[DD-r2SCANH] C13H11Br2N2Sb (#8), +1% (001) biaxial strain: calculated bandgap = 4.23 eV
[DD-RSH-CAM] CO2 (#167): calculated bandgap = 12.36 eV
[WC+SOC] HfC12 (#225): calculated bandgap = 0.00 eV
[GGA-PBEsol] V7Rh (#139), under biaxial strain of -3% in the (001) plane, other dimensions fixed: calculated bandgap = 0.00 eV
[GGA-PBEsol] Cu2CdGeTe4 (I-42m), +2% uniaxial strain along [001]: calculated bandgap = 0.00 eV
[HSE] Sr2LaTaO6 (#12): calculated bandgap = 5.14 eV
[SCAN+rVV10] MgZnNa4Si2Se8 (Amm2), at 2 GPa: calculated bandgap = 1.68 eV
[HSE06+D3] In3Se2S (#156), under an applied pressure of 1.5 GPa: calculated bandgap = 1.33 eV
[vdW-DF2] TiWO4 (C2/m): calculated bandgap = 0.00 eV
[M06-SX] Ta7Pd (#200): calculated bandgap = 0.00 eV
[r²SCAN] KPdF6 (R-3m), -2.4% uniaxial strain along [1-100]: calculated bandgap = 0.00 eV
[GW (G0W0 from r2SCAN)] Ga8As7Sb (I-42m): calculated bandgap = 1.33 eV
[WC] Cd2Pb4Se3S3 (P1): calculated bandgap = 0.99 eV
[evGW0@r2SCAN] BaLaNiSbO6 (#8), under an applied pressure of 8 GPa (remark: doubtful: the step to a band edge, which was taken from another method's bands, may not hold here): calculated bandgap = 4.38 eV
[r²SCAN] Al7NP6 (R3m), on the lattice of Ga7NP6: calculated bandgap = 1.22 eV
[mTASK] Na4CaBi2 (R-3m): calculated bandgap = 1.85 eV
[DFT-LDA] Mn2NiIn3 (#123): calculated bandgap = 0.00 eV
[GGA-PBEsol] NiGaF6 (#148), FM (remark: doubtful: the cells may be in different spin or electronic states, so their differences needn't come from the stated change): calculated bandgap = 0.00 eV
[r²SCAN] Sc2HfZr2Co2 (#1), uniaxial strain ε = +1% along [100]: calculated bandgap = 0.00 eV
[r2SCAN+rVV10] SiSb4Te7 (#164), -2.4% (0001) biaxial strain (remark: doubtful: the gap is so narrow that the bands may be crossed or inverted): calculated bandgap = 0.07 eV
[mTASK] MgVO3 (Cmcm): calculated bandgap = 2.24 eV
[TASK] BeHg3Te3S (#160): calculated bandgap = 0.93 eV
[CAM-B3LYP] Li2PbMnCl6 (#2), 120° spiral spin structure: calculated bandgap = 7.63 eV
[r2SCAN50] SrCaLa2CoTe2O12 (R3): calculated bandgap = 8.01 eV
[HSE06@PBE] ordered MoTe1.75Se0.25 (#8), under biaxial strain of -3.6% in the (100) plane, other dimensions fixed: calculated bandgap = 0.98 eV
[HSEsol] SrPbMgH6 (#156): calculated bandgap = 1.88 eV
[HSE] YGa (#63), uniaxial strain ε = +1% along [100]: calculated bandgap = 0.00 eV
[revM11] CsRbAgAs (#11): calculated bandgap = 5.60 eV
[mBEEF] ordered Ge0.75Sn0.25Se0.5Te0.5 (#123): calculated bandgap = 0.00 eV
[LDA+SOC] Sc3Hf2NbIr6 (Cmmm): calculated bandgap = 0.00 eV
[HSE] MgIn2SeSTe2 (Cm): calculated bandgap = 1.26 eV
[GW (G0W0 from HSE06)] ordered Ge2ZnO2Br1.5Cl0.5 (#1): calculated bandgap = 3.91 eV